crystal; space group; case; functional; remark; result
monoclinic Mg2Ge2SeS2Te3; No. 8; -; DFT-r2SCAN; doubtful: the gap is so narrow that the bands may be crossed or inverted; calculated energy band gap 0.06 eV
PdSe2; -; (11-20) slab, ~8 Å thick, outermost Pd replaced by Mo; SOGGA; -; vacuum work function 5.12 eV
tetragonal Au4Pt5; No. 139; -; DFT-PBEsol; -; E_form 0.06 eV per atom
Mg3Si2; -; (100) slab, ~8 Å thick, outermost Mg replaced by In; TM; -; vacuum work function 3.85 eV
Ba2PdGa2; C2/m; -; DFT-PBEsol; -; shortest interatomic distance 2.554 Å
RhPt2Ni2Al5; P4/mmm; (110) surface, 4.2 Å film; SOGGA; -; calculated energy band gap 0.00 eV
(110)-oriented tetragonal Al2PdMn surface; No. 123; 8.0 Å thick film; DFT (LDA); -; vacuum work function 4.95 eV
(100)-oriented orthorhombic Ba2HgAsBi surface; No. 36; 7.2 Å thick film; DFT-HSE06; -; E_vac − E_CBM 2.56 eV